DFT results

Calculations on a free pair of neutral chlorine and cadmium atoms (lowest state identified, atoms colliding head-on, vs. initial relative kinetic energy) with scalar-relativistic CCSD(T) (remark: not checked against measurements) yield a r_min at 1000 eV of 0.573 angstrom and a r_min at 3000 eV of 0.3887 angstrom.

Calculations on a free pair of neutral sulfur and molybdenum atoms (lowest state identified, atoms colliding head-on, vs. initial relative kinetic energy) with scalar-relativistic PBE0 (remark: not checked against measurements) yield a r_min at 1000 eV of 0.538 angstrom and a r_min at 3000 eV of 0.3667 angstrom.

Calculations on an isolated pair of neutral Cd and Xe atoms (lowest electronic state found, head-on collision, by centre-of-mass energy) with scalar-relativistic PBE0 (remark: not checked against measurements) yield a r_min at 1 eV of 2.712 angstrom, a r_min at 3 eV of 2.315 angstrom, a r_min at 10 eV of 1.913 angstrom, a r_min at 30 eV of 1.582 angstrom, a r_min at 100 eV of 1.258 angstrom and a r_min at 300 eV of 1.000 angstrom.

Calculations on an isolated pair of neutral Re and Pt atoms (lowest electronic state found, head-on collision, by centre-of-mass energy) with scalar-relativistic PBE0 (remark: not checked against measurements) yield a r_min at 1000 eV of 0.772 angstrom and a r_min at 3000 eV of 0.585 angstrom.

Calculations on a free pair of neutral neon and sulfur atoms (lowest state identified, atoms colliding head-on, vs. initial relative kinetic energy) with scalar-relativistic LDA (remark: not checked against measurements) yield a r_min at 1000 eV of 0.3572 angstrom and a r_min at 3000 eV of 0.2197 angstrom.

Calculations on a free pair of neutral sulfur and platinum atoms (lowest state identified, atoms colliding head-on, vs. initial relative kinetic energy) with scalar-relativistic ωB97M-V (remark: not checked against measurements; lacks spin-orbit coupling, which matters here) yield a r_min at 1 eV of 1.627 angstrom, a r_min at 3 eV of 1.574 angstrom, a r_min at 10 eV of 1.455 angstrom, a r_min at 30 eV of 1.282 angstrom and a r_min at 100 eV of 1.049 angstrom.

With scalar-relativistic LDA, we obtain for a free pair of neutral sodium and xenon atoms (lowest state identified, atoms colliding head-on, vs. initial relative kinetic energy) (remark: not checked against measurements) a r_min at 1000 eV of 0.523 angstrom.

With scalar-relativistic LDA, we obtain for a free pair of neutral molybdenum and cadmium atoms (lowest state identified, atoms colliding head-on, vs. initial relative kinetic energy) (remark: not checked against measurements) a r_min at 1 eV of 2.197 angstrom, a r_min at 3 eV of 2.027 angstrom, a r_min at 10 eV of 1.757 angstrom, a r_min at 30 eV of 1.483 angstrom, a r_min at 100 eV of 1.178 angstrom and a r_min at 300 eV of 0.928 angstrom.

With scalar-relativistic CCSD(T), we obtain for a free pair of neutral magnesium and bromine atoms (lowest state identified, atoms colliding head-on, vs. initial relative kinetic energy) (remark: not checked against measurements) a r_min at 3000 eV of 0.3121 angstrom.

With scalar-relativistic MP2, we obtain for an isolated pair of neutral Na and Hf atoms (lowest electronic state found, head-on collision, by centre-of-mass energy) (remark: not checked against measurements; lacks spin-orbit coupling, which matters here; less sure, as one determinant describes the pair poorly) a r_min at 1 eV of 2.367 angstrom.

Calculations on a free pair of neutral sodium and bismuth atoms (lowest state identified, atoms colliding head-on, vs. initial relative kinetic energy) with scalar-relativistic Hartree-Fock (remark: not checked against measurements) yield a r_min at 1000 eV of 0.557 angstrom and a r_min at 3000 eV of 0.3832 angstrom.

With scalar-relativistic PBE0, we obtain for a free pair of neutral fluorine and tantalum atoms (lowest state identified, atoms colliding head-on, vs. initial relative kinetic energy) (remark: not checked against measurements) a r_min at 300 eV of 0.692 angstrom, a r_min at 1000 eV of 0.4921 angstrom and a r_min at 3000 eV of 0.3366 angstrom.